WRu3Si2 (P4/mmm), (101) face, 11.0 Å thick; r2SCAN+SOC (remark: doubtful: it includes the strain energy of another functional's geometry); surface energy: 2.84 J/m2
AgBi2S3F (P21/m), (010) face, 9.8 Å thick; GGA-PBEsol; surface energy: 0.41 J/m2
Y6In5Ga (Cmmm), (010) face, 15.6 Å thick; DFT-LDA (remark: doubtful: it includes the strain energy of another functional's geometry); surface energy: 1.14 J/m2
Ta5WMo6 (Immm), (001) face, 13.5 Å thick; GGA-PBEsol; surface energy: 3.06 J/m2
ordered MgIn0.8Al0.2 (P4/mmm), (110) face, 6.8 Å thick; GGA-PBEsol; surface energy: 0.71 J/m2
CoNiCu3 (R3m), (11-20) surface, 5.0 Å film; EAM (force field); surface energy: 1.88 J/m2
CaAuIn2 (Cmcm), (110) face, 8.4 Å thick; GGA-PBEsol; surface energy: 0.96 J/m2
La3NTeSe (P21/m), (110) face, 3.8 Å thick; DFT-LDA (remark: doubtful: it includes the strain energy of another functional's geometry); surface energy: 0.82 J/m2
GaAl2As3 (Pmn21), (100) face, 8.0 Å thick; optB86b-vdW (remark: doubtful: it includes the strain energy of another functional's geometry); surface energy: 0.86 J/m2
Nb2C (Pnma), (010) surface, 6.1 Å film; r²SCAN; surface energy: 3.24 J/m2
LaAg2Zn2 (I4/mmm), (100) face, 8.5 Å thick; DFT-LDA (remark: doubtful: it includes the strain energy of another functional's geometry); surface energy: 1.07 J/m2
Sr2Ag2Ge (C2/c), (010) surface, 8.9 Å film; GGA-PBEsol; surface energy: 0.75 J/m2
TiCrAlC (P-6m2), (11-20) face, 4.4 Å thick; GGA-PBEsol; surface energy: 2.62 J/m2
MnFe5Ni6 (C2/m), (100) face, 18.2 Å thick; GAM (remark: doubtful: it includes the strain energy of another functional's geometry); surface energy: 2.13 J/m2
Ti5MnIr6 (P2/m), (001) face, 6.6 Å thick; HSE (remark: not the ground state; doubtful: it includes the strain energy of another functional's geometry); surface energy: 2.29 J/m2
Hf4RuZn3 (P4/mmm), (110) face, 6.9 Å thick; HSE (remark: doubtful: it includes the strain energy of another functional's geometry); surface energy: 1.96 J/m2
La2Ni3Ge (P-6m2), (11-20) face, 6.1 Å thick; GGA-PBEsol; surface energy: 1.48 J/m2
SrNiGa3 (I4mm), (100) face, 10.7 Å thick; GGA-PBEsol; surface energy: 1.05 J/m2
Mg3Ga (Pm-3m), (111) face, 5.0 Å thick; r²SCAN; surface energy: 0.63 J/m2
NaLiTa2S4 (P-3m1), (10-10) face, 11.6 Å thick; r²SCAN; surface energy: 1.44 J/m2
YZn2Ga2 (I4/mmm), (100) surface, 10.1 Å film; SevenNet-0 (machine-learned potential) (remark: doubtful: the cells may differ in a second way, such as a distortion that only some of them made, so their differences needn't come from the stated change); surface energy: 0.82 J/m2
ordered AlAs0.6Sb0.4 (Cm), (010) face, 4.2 Å thick; PET-OMat-S+D3(BJ) (machine-learned potential); surface energy: 0.72 J/m2
Nb5Au (Cmmm), (100) face, 6.9 Å thick; r²SCAN; surface energy: 2.26 J/m2
CaPt3Si (I4mm), (100) face, 6.0 Å thick; GGA-PBEsol; surface energy: 1.54 J/m2